[DD-RSH-CAM] rock-salt ZnO (Fm3̄m, no. 225): theoretical widest gap near the Fermi level = 4.114 eV, theoretical gap between filled and empty levels = 4.114 eV [measured: ZnO (hexagonal): band gap 3.2 eV (300 K, direct)]
[DFT-HSE06] Pb₃Sn₃SeTe₅ (P2/m, no. 10), neutral vacant Pb site (Va_Pb) (next to 2 Se and 4 Te), cell size N_atoms = 24: theoretical widest gap near the Fermi level = 0.402 eV, theoretical gap between filled and empty levels = 0.000 eV
[DFT-HSE06] CdHgZnTe₃ (P3m1, no. 156): theoretical widest gap near the Fermi level = 0.893 eV, theoretical gap between filled and empty levels = 0.893 eV
[HISS+SOC] AgHg₂InS₄ (I4̄2m, no. 121): theoretical widest gap near the Fermi level = 1.292 eV, theoretical gap between filled and empty levels = 1.292 eV
[DFT-HSE06] Cu2ZnSnS4 (Pmn21): theoretical widest gap near the Fermi level = 1.337 eV, theoretical gap between filled and empty levels = 1.337 eV
[DFT-HSE06] ordered Mg₀.₅Cd₀.₅Te (R3m, no. 160), In dopant on a Mg site (In_Mg) (site 1 of 2), 1 of 8 replaced: theoretical widest gap near the Fermi level = 1.231 eV, theoretical gap between filled and empty levels = 0.000 eV
[HISS] ordered Zr₀.₅Ti₀.₅I₂, 2D slab (remark: doubtful: the cells may be in different spin or electronic states, so their differences needn't come from the stated change): theoretical widest gap near the Fermi level = 0.517 eV
[DFT-HSE06] Cd₄Zn₃Te₇ (Imm2, no. 44), Sb dopant on a Cd site (Sb_Cd) (site 4 of 4), 1 of 8 replaced: theoretical widest gap near the Fermi level = 0.617 eV, theoretical gap between filled and empty levels = 0.617 eV, net spin moment of the cell = 1 μB, largest spin moment on one atom = 0.379 μB
[DFT-HSE06] Ga6AlP6As (R3m): theoretical widest gap near the Fermi level = 1.969 eV, theoretical gap between filled and empty levels = 1.969 eV
[DFT (LDA)] CdZrF₆ (Fm3̄m, no. 225), neutral interstitial F (Fᵢ), cell size N_atoms = 32: theoretical widest gap near the Fermi level = 5.806 eV, theoretical gap between filled and empty levels = 0.000 eV
[DSH+SOC] Na₃Mg₂BiO₆ (C2/m, no. 12) (remark: doubtful): theoretical widest gap near the Fermi level = 5.173 eV
[RS-DDH] MgZn₅Se₂Te₄ (P3m1, no. 156): theoretical widest gap near the Fermi level = 1.643 eV, theoretical gap between filled and empty levels = 1.643 eV
[r2SCANh] CaAuP (P6₃/mmc, no. 194): theoretical widest gap near the Fermi level = 0.225 eV, theoretical gap between filled and empty levels = 0.225 eV
[DFT-HSE06] NiSO4 (Cmcm), neutral Ni-on-S antisite, 36-atom cell (remark: not the ground state; doubtful): theoretical widest gap near the Fermi level = 1.708 eV, theoretical gap between filled and empty levels = 0.664 eV, net spin moment of the cell = 12 μB, largest spin moment on one atom = 1.768 μB
[PBEsol0+SOC] Ta₂O₅ (Cmmm, no. 65): theoretical widest gap near the Fermi level = 4.320 eV, theoretical gap between filled and empty levels = 4.320 eV [measured: Ta2O5 (phase not stated): band gap 3.9 eV]
[DFT-r2SCAN] Sc₃In₃AlN₇ (R3m, no. 160), neutral vacant N site (Va_N) (site 3 of 7), cell size N_atoms = 42: theoretical widest gap near the Fermi level = 0.855 eV, theoretical gap between filled and empty levels = 0.000 eV